DFT results

At the r2SCAN level, Pt16Co8BP3 in No. 25 shows a formation energy of -0.18 eV per atom.
At the r2SCAN level, ytterbium hafnium tantalum carbide (Yb2HfTa2C5) in No. 10 shows a formation energy of -0.60 eV per atom.